| Crystal | Case | Method | Remark | N solution energy with HF and NH<sub>3</sub> as sources and H<sub>2</sub>O as sink [eV per N] | Dopant-induced shift in the vacuum-level step ΔE<sub>vac</sub> (dopant side minus far side) [eV] |
|---|---|---|---|---|---|
| m-ZrO<sub>2</sub> (-111) slab in vacuum (P21/c, 6 cation layers) | bare, doped with 1 N for O and 1 F for O per 44 Å² cell, dopants in the outermost cation layer | r²SCAN on r²SCAN+rVV10 geometries | not checked against measurements | 0.959 | -0.30 |